{"compound": "Au2AgSn", "space_group": "P-6m2", "method": "DFT (LDA)", "density of electronic states g(E) within roughly 0.2 eV on either side of the Fermi level [states/eV per atom]": 0.493}